Calculated properties

At the PBE+U level, Eu3Au14Bi (P3m1) shows a formation energy of -0.43 eV atom⁻¹.
At the PBE+D3(BJ) level, orthorhombic PbSi3C4 (No. 25) shows a formation energy of 0.27 eV atom⁻¹.